Relaxed structures from a DFT study of SiI2 adsorbed on Si-terminated NbSi2(10-12) precovered with 15.6 Si per nm²

They can include metastable forms and reference structures, such as a clean host or a free molecule. Learned potentials proposed many of the starting structures, and made any amorphous part.

A slab (I2Nb27Si85), relaxed in rev-vdW-DF2 with the first 45 atoms held:
114
Lattice="14.3393 0 0 -4.658 10.7008 0 0 0 27.5" pbc="T T F"
Si 10.837 1.617 6
Si 6.56 2.243 6.037
Si -0.275 5.184 6
Si 9.787 5.81 6.037
Si 2.952 8.751 6
Si -1.325 9.377 6.037
Si 13.782 0.504 6.487
Si 2.67 4.071 6.487
Si 5.897 7.638 6.487
Nb 8.364 0.541 6.881
Si 4.105 1.081 6.863
Nb 11.592 4.108 6.881
Si 7.332 4.648 6.863
Nb 0.479 7.674 6.881
Si 10.559 8.215 6.863
Nb 0.284 2.986 7.313
Nb 3.511 6.553 7.313
Nb 6.738 10.12 7.313
Nb 1.702 0.082 7.744
Nb 4.929 3.648 7.744
Nb 8.156 7.215 7.744
Si 9.119 3.031 7.763
Si -1.993 6.598 7.763
Si 1.234 10.165 7.763
Si 12.238 1.901 8.138
Si 1.126 5.468 8.138
Si 4.353 9.035 8.138
Si 6.803 2.023 8.588
Si 2.526 2.649 8.626
Si 10.03 5.59 8.588
Si 5.753 6.216 8.626
Si -1.082 9.157 8.588
Si 8.981 9.783 8.626
Si 9.748 0.911 9.076
Si -1.364 4.478 9.076
Si 1.863 8.045 9.076
Nb 4.331 0.947 9.47
Si 0.071 1.487 9.451
Nb 7.558 4.514 9.47
Si 3.298 5.054 9.451
Nb 10.785 8.081 9.47
Si 6.525 8.621 9.451
Nb 10.589 3.393 9.901
Nb -0.523 6.96 9.901
Nb 2.704 10.526 9.901
Nb 12.009 0.493 10.343
Si 5.098 3.445 10.315
Nb 0.89 4.058 10.316
Si -2.795 10.559 10.337
Si 8.322 7.007 10.358
Nb 4.107 7.627 10.354
Si 8.226 2.278 10.707
Si 11.452 5.863 10.72
Si 0.314 9.416 10.725
Si 4.957 10.125 11.136
Si 2.698 2.41 11.177
Si 12.843 3.083 11.167
Si 5.976 5.966 11.193
Si 1.702 6.645 11.152
Si 9.242 9.499 11.163
Si 5.763 1.31 11.615
Si 8.977 4.911 11.647
Si -2.202 8.423 11.735
Nb 0.295 1.401 12.048
Nb 3.49 4.965 12.045
Si 10.422 1.894 12.057
Si -0.729 5.467 12.118
Nb 6.767 8.451 12.09
Si 2.526 9.028 12.098
Nb 3.375 0.222 12.427
Nb 6.582 3.739 12.476
Nb 9.78 7.31 12.633
Nb 11.208 4.387 12.848
Si 12.421 0.126 12.922
Si 1.082 4.008 12.932
Nb 8.002 0.896 13.001
Si 4.279 7.382 13.007
Nb 0.05 8.068 13.009
Si 4.221 2.678 13.063
Si 7.389 6.137 13.314
Si -3.695 9.921 13.322
Si 8.921 3.257 13.509
Si 1.878 6.252 13.645
Si 5.395 10.143 13.604
Si 1.112 10.371 13.568
Si 12.678 2.418 13.674
Si -2.159 6.718 13.761
Si 8.463 8.989 14.355
Si 0.766 2.214 14.532
Si 3.865 4.764 14.659
Si 6.105 7.993 14.728
Si 6.357 2.202 14.825
Si -1.57 9.698 14.783
Si 4.124 1.192 14.953
Si 6.193 4.6 15.081
Si 11.699 0.669 15.243
Si 9.044 6.234 15.247
Si 3.767 8.323 15.251
Si 9.43 1.515 15.382
Si 12.204 4.241 15.38
Si 9.862 4.02 15.523
Si 0.441 7.027 15.537
Si 10.906 7.571 15.606
Si 2.91 10.675 15.592
Si 2.72 2.903 15.704
Si 0.633 9.376 15.739
Si -3.726 9.919 15.823
Si 2.675 6.343 16.107
Si 13.308 2.242 16.19
Si 6.984 6.442 16.406
Si -1.626 6.248 16.51
Si 2.577 4.412 17.531
I 4.663 4.185 18.868
I 0.565 4.481 19.012

A slab (I2Nb27Si85), relaxed in rev-vdW-DF2 with the first 45 atoms held:
114
Lattice="14.3393 0 0 -4.658 10.7008 0 0 0 27.5" pbc="T T F"
Si 10.837 1.617 6
Si 6.56 2.243 6.037
Si -0.275 5.184 6
Si 9.787 5.81 6.037
Si 2.952 8.751 6
Si -1.325 9.377 6.037
Si 13.782 0.504 6.487
Si 2.67 4.071 6.487
Si 5.897 7.638 6.487
Nb 8.364 0.541 6.881
Si 4.105 1.081 6.863
Nb 11.592 4.108 6.881
Si 7.332 4.648 6.863
Nb 0.479 7.674 6.881
Si 10.559 8.215 6.863
Nb 0.284 2.986 7.313
Nb 3.511 6.553 7.313
Nb 6.738 10.12 7.313
Nb 1.702 0.082 7.744
Nb 4.929 3.648 7.744
Nb 8.156 7.215 7.744
Si 9.119 3.031 7.763
Si -1.993 6.598 7.763
Si 1.234 10.165 7.763
Si 12.238 1.901 8.138
Si 1.126 5.468 8.138
Si 4.353 9.035 8.138
Si 6.803 2.023 8.588
Si 2.526 2.649 8.626
Si 10.03 5.59 8.588
Si 5.753 6.216 8.626
Si -1.082 9.157 8.588
Si 8.981 9.783 8.626
Si 9.748 0.911 9.076
Si -1.364 4.478 9.076
Si 1.863 8.045 9.076
Nb 4.331 0.947 9.47
Si 0.071 1.487 9.451
Nb 7.558 4.514 9.47
Si 3.298 5.054 9.451
Nb 10.785 8.081 9.47
Si 6.525 8.621 9.451
Nb 10.589 3.393 9.901
Nb -0.523 6.96 9.901
Nb 2.704 10.526 9.901
Nb 12.002 0.495 10.344
Si 5.098 3.446 10.312
Nb 0.889 4.066 10.315
Nb 4.102 7.636 10.313
Si -2.807 10.55 10.322
Si 8.327 7.028 10.353
Si 8.224 2.253 10.702
Si 11.463 5.857 10.715
Si 0.322 9.399 10.71
Si 2.689 2.402 11.133
Si 12.839 3.043 11.139
Si 5.978 5.993 11.143
Si 1.721 6.626 11.173
Si 9.223 9.535 11.182
Si 4.918 10.177 11.287
Si 5.78 1.296 11.597
Si 8.987 4.928 11.63
Si -2.174 8.39 11.671
Nb 6.783 8.474 12.012
Nb 0.318 1.388 12.14
Si 10.393 1.908 12.088
Nb 3.578 4.998 12.124
Si -0.721 5.478 12.117
Si 2.554 9.038 12.153
Nb 3.361 0.216 12.388
Nb 6.554 3.744 12.474
Nb 9.767 7.367 12.669
Si 12.098 0.289 12.934
Si 1.101 3.994 12.91
Nb 11.21 4.417 12.858
Si 4.334 7.501 12.917
Nb 7.926 0.881 13.04
Si 4.21 2.637 12.981
Nb 0.033 8.052 12.978
Si 7.41 6.145 13.201
Si -3.581 9.847 13.29
Si 8.882 3.261 13.494
Si -1.096 3.004 13.647
Si 1.022 10.381 13.565
Si 2.166 6.676 13.727
Si -2.153 6.726 13.783
Si 8.238 8.915 14.18
Si 10.108 0.094 14.296
Si 5.409 4.826 14.569
Si 5.858 8.435 14.59
Si 13.856 0.414 14.736
Si 2.991 4.381 14.727
Si 1.45 2.462 14.784
Si -1.486 9.852 14.819
Si 6.109 2.369 14.858
Si 3.742 1.485 14.979
Si 8.882 6.228 15.277
Si 9.934 4.099 15.423
Si 12.252 4.269 15.415
Si 0.265 6.897 15.428
Si 10.753 7.622 15.492
Si 2.66 10.313 15.498
Si 9.135 1.834 15.577
Si 0.532 9.168 15.723
Si 3.712 8.125 15.842
Si 6.586 6.485 15.86
Si -0.576 2.379 16.176
Si 2.365 6.135 16.229
Si -3.454 9.886 16.166
Si -1.747 6.312 16.547
Si 7.204 1.583 16.924
Si 5.375 7.663 17.53
I 6.795 9.641 18.103
I 4.736 6.433 19.582

A slab (I2Nb27Si85), relaxed in rev-vdW-DF2 with the first 45 atoms held:
114
Lattice="14.3393 0 0 -4.658 10.7008 0 0 0 27.5" pbc="T T F"
Si 10.837 1.617 6
Si 6.56 2.243 6.037
Si -0.275 5.184 6
Si 9.787 5.81 6.037
Si 2.952 8.751 6
Si -1.325 9.377 6.037
Si 13.782 0.504 6.487
Si 2.67 4.071 6.487
Si 5.897 7.638 6.487
Nb 8.364 0.541 6.881
Si 4.105 1.081 6.863
Nb 11.592 4.108 6.881
Si 7.332 4.648 6.863
Nb 0.479 7.674 6.881
Si 10.559 8.215 6.863
Nb 0.284 2.986 7.313
Nb 3.511 6.553 7.313
Nb 6.738 10.12 7.313
Nb 1.702 0.082 7.744
Nb 4.929 3.648 7.744
Nb 8.156 7.215 7.744
Si 9.119 3.031 7.763
Si -1.993 6.598 7.763
Si 1.234 10.165 7.763
Si 12.238 1.901 8.138
Si 1.126 5.468 8.138
Si 4.353 9.035 8.138
Si 6.803 2.023 8.588
Si 2.526 2.649 8.626
Si 10.03 5.59 8.588
Si 5.753 6.216 8.626
Si -1.082 9.157 8.588
Si 8.981 9.783 8.626
Si 9.748 0.911 9.076
Si -1.364 4.478 9.076
Si 1.863 8.045 9.076
Nb 4.331 0.947 9.47
Si 0.071 1.487 9.451
Nb 7.558 4.514 9.47
Si 3.298 5.054 9.451
Nb 10.785 8.081 9.47
Si 6.525 8.621 9.451
Nb 10.589 3.393 9.901
Nb -0.523 6.96 9.901
Nb 2.704 10.526 9.901
Nb 11.999 0.497 10.333
Si 5.086 3.439 10.317
Nb 0.875 4.06 10.334
Si 8.303 7.007 10.35
Nb 4.106 7.623 10.341
Si -2.793 10.564 10.337
Si 8.23 2.279 10.701
Si 11.412 5.862 10.704
Si 0.339 9.405 10.702
Si 12.824 2.959 11.073
Si 2.702 2.396 11.151
Si 5.951 5.963 11.221
Si 1.726 6.621 11.176
Si 9.239 9.563 11.165
Si 4.948 10.182 11.168
Si 5.8 1.307 11.595
Si 8.977 4.902 11.656
Si -2.122 8.439 11.656
Nb 0.304 1.364 12.08
Si 10.422 1.934 12.128
Nb 3.472 4.877 12.11
Si -0.801 5.64 12.104
Nb 6.746 8.477 12.094
Si 2.537 8.984 12.075
Nb 3.436 0.204 12.4
Nb 6.602 3.751 12.444
Nb 9.76 7.377 12.495
Si 12.201 0.287 12.916
Nb 11.177 4.52 12.942
Nb 0.084 8.046 12.939
Nb 8.008 0.903 13.01
Si 4.277 7.289 12.973
Si 4.305 2.648 13.064
Si -0.728 3.497 13.261
Si 7.369 6.164 13.335
Si -3.494 9.805 13.323
Si 1.33 5.619 13.393
Si 1.698 3.169 13.47
Si 8.904 3.285 13.576
Si 5.044 9.724 13.625
Si 1.158 10.329 13.567
Si -2.231 6.909 13.777
Si 8.431 8.966 14.181
Si 13.997 0.526 14.61
Si 10.502 0.953 14.665
Si 6.384 2.242 14.773
Si -1.273 9.752 14.807
Si 3.851 4.955 14.898
Si 4.115 1.349 15.039
Si 6.19 4.586 15
Si 9.605 6.277 14.958
Si 6.466 7.9 14.977
Si 4.078 7.963 15.305
Si 12.394 3.825 15.37
Si 3.029 10.131 15.382
Si 10.016 4.021 15.509
Si 0.973 6.779 15.459
Si 2.584 3.046 15.667
Si 0.823 9.11 15.73
Si 8.514 1.661 15.901
Si -2.993 7.417 16.053
Si -3.248 9.804 16.055
Si -1.164 5.924 16.188
Si 7.526 6.125 16.2
Si 13.042 1.748 16.421
Si 3.03 6.337 16.649
Si 0.823 2.55 17.214
I 0.019 4.691 18.536
I 1.818 1.249 19.114

A slab (I2Nb27Si85), relaxed in rev-vdW-DF2 with the first 45 atoms held:
114
Lattice="14.3393 0 0 -4.658 10.7008 0 0 0 27.5" pbc="T T F"
Si 10.837 1.617 6
Si 6.56 2.243 6.037
Si -0.275 5.184 6
Si 9.787 5.81 6.037
Si 2.952 8.751 6
Si -1.325 9.377 6.037
Si 13.782 0.504 6.487
Si 2.67 4.071 6.487
Si 5.897 7.638 6.487
Nb 8.364 0.541 6.881
Si 4.105 1.081 6.863
Nb 11.592 4.108 6.881
Si 7.332 4.648 6.863
Nb 0.479 7.674 6.881
Si 10.559 8.215 6.863
Nb 0.284 2.986 7.313
Nb 3.511 6.553 7.313
Nb 6.738 10.12 7.313
Nb 1.702 0.082 7.744
Nb 4.929 3.648 7.744
Nb 8.156 7.215 7.744
Si 9.119 3.031 7.763
Si -1.993 6.598 7.763
Si 1.234 10.165 7.763
Si 12.238 1.901 8.138
Si 1.126 5.468 8.138
Si 4.353 9.035 8.138
Si 6.803 2.023 8.588
Si 2.526 2.649 8.626
Si 10.03 5.59 8.588
Si 5.753 6.216 8.626
Si -1.082 9.157 8.588
Si 8.981 9.783 8.626
Si 9.748 0.911 9.076
Si -1.364 4.478 9.076
Si 1.863 8.045 9.076
Nb 4.331 0.947 9.47
Si 0.071 1.487 9.451
Nb 7.558 4.514 9.47
Si 3.298 5.054 9.451
Nb 10.785 8.081 9.47
Si 6.525 8.621 9.451
Nb 10.589 3.393 9.901
Nb -0.523 6.96 9.901
Nb 2.704 10.526 9.901
Nb 12 0.495 10.333
Si 5.087 3.441 10.285
Nb 0.882 4.059 10.324
Nb 4.104 7.638 10.348
Si -2.801 10.538 10.339
Si 8.333 7.056 10.35
Si 8.198 2.273 10.689
Si 11.471 5.84 10.722
Si 0.319 9.409 10.723
Si 2.686 2.381 11.146
Si 6.002 6.018 11.126
Si 12.854 3.023 11.172
Si 1.714 6.625 11.165
Si 9.26 9.531 11.19
Si 4.921 10.164 11.213
Si 5.796 1.287 11.588
Si 9.008 4.966 11.586
Si -2.144 8.38 11.689
Si 10.363 1.877 12.003
Nb 0.332 1.343 12.12
Nb 3.564 4.958 12.119
Si -0.711 5.465 12.111
Nb 6.77 8.528 12.081
Si 2.526 9.022 12.118
Nb 3.37 0.226 12.448
Nb 6.542 3.777 12.391
Nb 9.804 7.343 12.642
Si 12.314 0.3 12.901
Si 1.129 3.979 12.9
Nb 11.19 4.357 12.915
Si 4.254 2.622 12.968
Si 4.401 7.362 12.966
Nb 0.08 7.996 12.964
Nb 7.943 0.892 13.074
Si 7.378 6.192 13.285
Si -3.522 9.768 13.303
Si 8.827 3.362 13.399
Si 1.007 10.393 13.56
Si -1.148 2.961 13.696
Si 2.051 6.477 13.729
Si -2.141 6.703 13.815
Si 5.367 10.274 13.778
Si 8.316 8.889 14.196
Si 5.405 4.914 14.447
Si 11.225 1.786 14.602
Si 1.052 2.372 14.716
Si 14.051 0.253 14.85
Si 6.279 2.482 14.753
Si 3.074 4.171 14.773
Si 6.034 8.279 14.791
Si -1.444 10.159 15.023
Si 3.95 1.761 15.155
Si 3.606 7.751 15.236
Si 8.881 6.452 15.265
Si 2.828 9.964 15.295
Si 9.773 4.273 15.415
Si 12.129 4.468 15.47
Si 0.245 6.88 15.452
Si 10.838 7.734 15.536
Si 8.548 2.186 15.554
Si 0.575 9.168 15.694
Si -1.001 2.381 16.122
Si 6.6 6.366 16.05
Si 2.35 5.952 16.27
Si -3.378 9.931 16.366
Si -1.796 6.434 16.636
Si 8.355 0.477 17.127
I 5.861 10.327 18.02
I 6.771 0.959 18.962

A slab (Nb27Si84), relaxed in rev-vdW-DF2 with the first 45 atoms held:
111
Lattice="14.3393 0 0 -4.658 10.7008 0 0 0 27.5" pbc="T T F"
Si 10.837 1.617 6
Si 6.56 2.243 6.037
Si -0.275 5.184 6
Si 9.787 5.81 6.037
Si 2.952 8.751 6
Si -1.325 9.377 6.037
Si 13.782 0.504 6.487
Si 2.67 4.071 6.487
Si 5.897 7.638 6.487
Nb 8.364 0.541 6.881
Si 4.105 1.081 6.863
Nb 11.592 4.108 6.881
Si 7.332 4.648 6.863
Nb 0.479 7.674 6.881
Si 10.559 8.215 6.863
Nb 0.284 2.986 7.313
Nb 3.511 6.553 7.313
Nb 6.738 10.12 7.313
Nb 1.702 0.082 7.744
Nb 4.929 3.648 7.744
Nb 8.156 7.215 7.744
Si 9.119 3.031 7.763
Si -1.993 6.598 7.763
Si 1.234 10.165 7.763
Si 12.238 1.901 8.138
Si 1.126 5.468 8.138
Si 4.353 9.035 8.138
Si 6.803 2.023 8.588
Si 2.526 2.649 8.626
Si 10.03 5.59 8.588
Si 5.753 6.216 8.626
Si -1.082 9.157 8.588
Si 8.981 9.783 8.626
Si 9.748 0.911 9.076
Si -1.364 4.478 9.076
Si 1.863 8.045 9.076
Nb 4.331 0.947 9.47
Si 0.071 1.487 9.451
Nb 7.558 4.514 9.47
Si 3.298 5.054 9.451
Nb 10.785 8.081 9.47
Si 6.525 8.621 9.451
Nb 10.589 3.393 9.901
Nb -0.523 6.96 9.901
Nb 2.704 10.526 9.901
Nb 12.002 0.501 10.321
Si 5.077 3.436 10.309
Si -2.799 10.551 10.329
Nb 0.89 4.05 10.358
Si 8.322 7.015 10.359
Nb 4.1 7.621 10.356
Si 8.227 2.283 10.685
Si 11.452 5.852 10.7
Si 0.343 9.407 10.7
Si 2.695 2.381 11.178
Si 12.853 3.066 11.154
Si 5.945 5.974 11.209
Si 1.713 6.642 11.167
Si 9.215 9.529 11.165
Si 4.947 10.162 11.158
Si 5.804 1.294 11.579
Si 8.986 4.918 11.648
Si -2.111 8.396 11.636
Nb 0.239 1.319 12.102
Si 10.411 1.915 12.087
Nb 3.479 4.913 12.112
Si -0.739 5.49 12.118
Nb 6.745 8.484 12.125
Si 2.531 9.001 12.09
Nb 3.432 0.186 12.392
Nb 6.6 3.769 12.426
Nb 9.778 7.366 12.568
Si 12.194 0.266 12.894
Nb 11.205 4.436 12.871
Nb 0.072 8.073 12.936
Nb 7.974 0.929 12.965
Si 4.298 2.638 13.034
Si 4.285 7.353 12.988
Si 1.023 3.624 13.114
Si -3.515 9.793 13.22
Si 7.382 6.175 13.302
Si 8.935 3.26 13.514
Si 1.448 5.905 13.489
Si 12.891 2.576 13.636
Si 1.139 10.359 13.567
Si 5.261 10.047 13.709
Si -2.178 6.796 13.753
Si 8.428 8.984 14.224
Si 6.37 2.299 14.727
Si 2.655 3.261 14.82
Si 3.973 5.207 14.832
Si -1.294 9.78 14.802
Si -0.128 0.384 14.855
Si 6.299 8.005 14.864
Si 6.253 4.657 15.012
Si 4.108 1.387 15.064
Si 9.33 6.395 15.146
Si 10.966 0.902 15.223
Si 3.937 8.065 15.286
Si 3.028 10.246 15.348
Si 12.249 4.005 15.45
Si 9.892 4.123 15.482
Si 8.718 1.724 15.625
Si 0.96 6.935 15.578
Si 0.806 9.271 15.796
Si -1.299 6.161 16.041
Si -3.174 7.573 15.984
Si 12.874 1.775 16.335
Si 7.279 6.351 16.341
Si -3.125 9.907 16.272
Si 3.052 6.401 16.681
